First-principles data

When cubic perovskite BTO ((110) biaxial strain, ε = -3%) is calculated with rigid-ion Morse (force field), the energy relative to the unstrained cell is 26.72 meV/atom and the mean in-plane stress, positive in tension is -11.63 GPa.
We ran DFT-PBE on a 2D form of SnS$_{2}$ (tin(IV) sulfide) (biaxial strain ε$_{∥}$ = +3%) and found that its energy relative to the unstrained cell is 17.46 meV/atom and its mean in-plane stress, positive in tension is 2.241 N/m.
When Ni4SiGe3 [Pm] (+2% uniaxial strain along [010]) is calculated with DFT-PBE (remark: doubtful), the energy relative to the unstrained cell is 0.953 meV/atom.
When W$_{3}$MoSe$_{8}$ [Imm2] (under biaxial strain of +1.6% in the (010) plane, other dimensions fixed) is calculated with MACE-MPA-0+D3(BJ) (machine-learned potential), the energy relative to the unstrained cell is 7.417 meV/atom and the mean in-plane stress, positive in tension is 3.486 GPa.
We ran PET-OMAD-S (machine-learned potential) on Na$_{2}$PtH$_{4}$ [I4/mmm] ((100) biaxial strain, ε = +3%) and found that its energy relative to the unstrained cell is 3.584 meV/atom and its mean in-plane stress, positive in tension is 1.402 GPa.
We ran PET-OMat-S (machine-learned potential) on Gd2GeSi [Amm2] (+0.8% biaxial strain in the (001) plane) and found that its energy relative to the unstrained cell is 1.632 meV/atom and its mean in-plane stress, positive in tension is 1.373 GPa.
We ran PBE+D3(BJ) on CdI2-type tin(IV) selenide (-2.25% uniaxial strain parallel to [0001]) and found that its energy relative to the unstrained cell is 1.158 meV/atom and its uniaxial stress, positive in tension is -0.631 GPa.
When Sn$_{4}$Ge$_{4}$SeTe$_{7}$ [Cm] ((100) biaxial strain, ε = -1.5%) is calculated with DFT-r2SCAN, the energy relative to the unstrained cell is 2.795 meV/atom and the mean in-plane stress, positive in tension is -0.970 GPa.
We ran PBE+D3 on In$_{2}$SeS [P-6m2] (under biaxial strain of +1.6% in the (0001) plane, other dimensions fixed) and found that its energy relative to the unstrained cell is 3.920 meV/atom and its mean in-plane stress, positive in tension is 1.327 GPa.
When Pb$_{2}$HfTiO$_{6}$ [Pmm2] (under biaxial strain of +2.4% in the (001) plane, other dimensions fixed) is calculated with DFT-PBE, the energy relative to the unstrained cell is 13.82 meV/atom and the mean in-plane stress, positive in tension is 6.555 GPa.
We ran SevenNet-l3i5 (machine-learned potential) on Ti2PtNiSi2 [Pmn21] (-1.5% biaxial strain in the (010) plane) and found that its energy relative to the unstrained cell is 5.127 meV/atom and its mean in-plane stress, positive in tension is -3.885 GPa.
We ran PET-OMat-S (machine-learned potential) on A15 Mo$_{3}$Ir ((110) biaxial strain, ε = +0.75%) and found that its energy relative to the unstrained cell is 1.822 meV/atom and its mean in-plane stress, positive in tension is 2.490 GPa.
We ran SevenNet-0 (machine-learned potential) on NaVO$_{2}$ [C2/m] (under biaxial strain of +1% in the (001) plane, other dimensions fixed) and found that its energy relative to the unstrained cell is 1.870 meV/atom and its mean in-plane stress, positive in tension is 2.663 GPa.
When TiVO3 [R3c] (-1% biaxial strain in the (10-10) plane) is calculated with PET-OMat-S+D3(BJ) (machine-learned potential), the energy relative to the unstrained cell is 1.719 meV/atom and the mean in-plane stress, positive in tension is -2.580 GPa.
We ran PET-OMat-S (machine-learned potential) on TiTaAlC [P-3m1] (-3% biaxial strain in the (0001) plane) and found that its energy relative to the unstrained cell is 29.32 meV/atom and its mean in-plane stress, positive in tension is -11.82 GPa.
When MnFeGe$_{4}$ [I422] ((100) biaxial strain, ε = -2%) is calculated with SevenNet-l3i5 (machine-learned potential), the energy relative to the unstrained cell is 6.428 meV/atom and the mean in-plane stress, positive in tension is -3.659 GPa.
We ran WC on InAlN$_{2}$ [P3m1] ((0001) biaxial strain, ε = -0.8%) and found that its energy relative to the unstrained cell is 1.659 meV/atom and its mean in-plane stress, positive in tension is -2.600 GPa.
When TaNb$_{2}$CN$_{2}$ [Immm] (+1.5% strain along the [010] axis, no transverse cell relaxation) is calculated with PET-OMAD-S (machine-learned potential), the energy relative to the unstrained cell is 4.594 meV/atom and the uniaxial stress, positive in tension is 8.869 GPa.
We ran PET-OMat-S (machine-learned potential) on Ir$_{2}$TlPb$_{2}$ [P-3m1] (-1.2% uniaxial strain parallel to [0001]) and found that its energy relative to the unstrained cell is 0.329 meV/atom and its uniaxial stress, positive in tension is -0.361 GPa.
When Ba$_{2}$ZrTiO$_{6}$ [P4mm] ((110) biaxial strain, ε = -1%) is calculated with DFT-PBEsol, the energy relative to the unstrained cell is 2.609 meV/atom and the mean in-plane stress, positive in tension is -3.063 GPa.
We ran PET-OMat-S (machine-learned potential) on LuAgSe$_{2}$ [P2$_{1}$2$_{1}$2$_{1}$] (+1.2% uniaxial strain parallel to [100]) and found that its energy relative to the unstrained cell is 0.558 meV/atom and its uniaxial stress, positive in tension is 0.609 GPa.
We ran MACE-MPA-0 (machine-learned potential) on Cr$_{3}$MnSi$_{4}$ [R3] ((0001) biaxial strain, ε = -0.8%) and found that its energy relative to the unstrained cell is 1.775 meV/atom and its mean in-plane stress, positive in tension is -2.896 GPa.
We ran rVV10 on Mo2SeTe3 [P3m1] (+2% uniaxial strain along [0001], other dimensions held) and found that its energy relative to the unstrained cell is 1.445 meV/atom and its uniaxial stress, positive in tension is 0.870 GPa.
We ran PET-OMat-S (machine-learned potential) on Ge$_{2}$Si$_{3}$C$_{3}$Sn$_{2}$ [R3m] ((0001) biaxial strain, ε = -2%) and found that its energy relative to the unstrained cell is 9.002 meV/atom and its mean in-plane stress, positive in tension is -4.259 GPa.
We ran MACE-MPA-0 (machine-learned potential) on WMoSi4 [C2/m] (+0.75% biaxial strain in the (001) plane) and found that its energy relative to the unstrained cell is 2.657 meV/atom and its mean in-plane stress, positive in tension is 4.168 GPa.
When cubic yttria ((001) biaxial strain, ε = -1.5%) is calculated with PET-OMat-S+D3(BJ) (machine-learned potential), the energy relative to the unstrained cell is 4.620 meV/atom and the mean in-plane stress, positive in tension is -3.376 GPa.
When HgMgS$_{2}$ [P3m1] (-1% uniaxial strain parallel to [0001]) is calculated with SevenNet-l3i5 (machine-learned potential), the energy relative to the unstrained cell is 0.466 meV/atom and the uniaxial stress, positive in tension is -0.590 GPa.
When PbTiS$_{3}$ [R3m] (+3% uniaxial strain parallel to [11-20]) is calculated with rev-vdW-DF2, the energy relative to the unstrained cell is 4.564 meV/atom and the uniaxial stress, positive in tension is 2.231 GPa.
When CuAlSiSe$_{4}$ [I-4] ((001) biaxial strain, ε = +3%) is calculated with PET-OMat-S (machine-learned potential), the energy relative to the unstrained cell is 7.507 meV/atom and the mean in-plane stress, positive in tension is 1.618 GPa.
When Na3SbS4 [I-43m] (-1% uniaxial strain along [111]) is calculated with DFT-PBEsol, the energy relative to the unstrained cell is 0.093 meV/atom and the uniaxial stress, positive in tension is -0.095 GPa.
We ran LAK on LiInO$_{2}$ (lithium indium oxide) [R-3m] (+1.5% strain along the [0001] axis, no transverse cell relaxation) and found that its energy relative to the unstrained cell is 0.796 meV/atom and its uniaxial stress, positive in tension is 1.916 GPa.
We ran SevenNet-l3i5 (machine-learned potential) on Pd4GeSi3 [Pm] (-1% biaxial strain in the (010) plane) and found that its energy relative to the unstrained cell is 1.001 meV/atom and its mean in-plane stress, positive in tension is -1.017 GPa.